Computed values

A substitutional Y impurity at the Zr site in hafnium zirconate (space group Pc, monoclinic) (polar orthorhombic phase, Hf and Zr in alternate (001) planes, charge +1, spin 1, about C1 symmetry, nucleus: Zr with 7 O at 2.08 to 2.19 Å, 2.13 Å from the atom with the most spin) was studied in r2SCAN on HSE06 geometries (remark: a lower, rearranged state exists), where its e²qQ/h (⁹¹Zr) equals 9.88 MHz and its integrated spin magnetization in the atom's Voronoi volume equals -0.022 electrons.

An interstitial Ir atom in cubic gallium monoarsenide (charge +2, spin 1/2, about Cs symmetry, nucleus: Ga with 1 Ir at 2.43 Å, 3 As at 2.66 to 2.74 Å and 3 Ga at 2.67 to 2.70 Å, part of the defect, 2.43 Å from the atom with the most spin) was studied in HSE (remark: the isotropic part lacks core polarization), where its A_iso(⁶⁹Ga) equals -51.5 MHz and its b(⁶⁹Ga) (axial hf term, A∥ = a + 2b) equals 1.87 MHz.

B–O bond scission by HF(aq) in the B(OH)F-OSi(OH)3 cluster model of borosilicate glass (microsolvated by 3 extra waters, 1 mol/L etchant, associative route) was studied in ωB97M-V/SMD//B3LYP-D4 (remark: this method missed its lab check), where its electronic energy change on forming the reactant complex from the isolated reactants equals -39.1 kJ mol⁻¹.

An In atom (bonded to 6 O at 2.01 to 2.40 Å) in amorphous indium gallium zinc oxide with an atomic ratio of In:Ga:Zn = 10:1:1 (no defects, quench #7) was studied in HSE06 on r2SCAN geometries (remark: such values missed their lab check, which had only other elements; a learned potential made the glass), where its nuclear quadrupole interaction constant C_Q(¹¹⁵In) equals 266 MHz.

Within HSE06 + transition-state theory with r2SCAN prefactors, low-density amorphous InGaZnO4 (mass density 5.53 g/cm³) containing an H_i defect (structure 6, 168 atoms per cell) (remark: a learned potential made the glass; the activation energy is too high, to judge by measurements) is found to have a log10 of the defect diffusion coefficient in cm²/s at 100 °C, with the Fermi level at the CBM and trapping at charge -1 of -19.3, a log10 of the defect diffusion coefficient in cm²/s at 200 °C, with the Fermi level at the CBM and trapping at charge -1 of -15.9, a log10 of the defect diffusion coefficient in cm²/s at 300 °C, with the Fermi level at the CBM and trapping at charge -1 of -13.6 and a log10 of the defect diffusion coefficient in cm²/s at 400 °C, with the Fermi level at the CBM and trapping at charge -1 of -12.0.

the reaction Al(N(CH3)2)(acac)* → Al(acac)* + N(CH3)2* on Al/Ru-terminated RuAl(110) (acac: acetylacetonate) was studied in RPBE//rev-vdW-DF2, where its E_TS − E_IS, with the adsorbed reactant as initial state equals 1.08 eV.

Within RPBE, P diffusion along the coincidence interface of Ir(111) with N-terminated TiN(111) (matched at 16:13 surface cells, rotated by 13.9°, TiN strained by 0.8% and 0.8%) (remark: the same calculation in r2SCAN missed its lab check; an idealized interface) is found to have a substitutional phosphorus energy relative to the most stable phosphorus state there of 0.00 eV, an E(P_Ir + V_Ir pair) − E(most stable P state there) of 0.38 eV and an interstitial or interstitialcy P defect energy, with the most stable P state there as zero of 0.07 eV.

Within r²SCAN, an added molybdenum atom in amorphous SiO2 of low density (E_F at midgap) (remark: not checked against measurements; the glass is a bond-switching model; a higher charge may be more stable) is found to have a thermodynamically stable charge state of 1 e.